{"compound": "Hf(HPO3)2", "space_group": "P-3m1, No. 164", "method": "r²SCAN+rVV10", "volume [Å³ per atom]": 12.2}
{"compound": "MnSiB", "space_group": "P21/m, No. 11", "method": "r2SCAN meta-GGA", "volume [Å³ per atom]": 9.8}
{"compound": "Ag3OF2", "space_group": "Pnma, No. 62", "method": "r2SCAN meta-GGA", "volume [Å³ per atom]": 13.7}
{"compound": "AgHgPaBr6", "space_group": "P-31c, No. 163", "method": "r²SCAN+rVV10", "volume [Å³ per atom]": 38.7}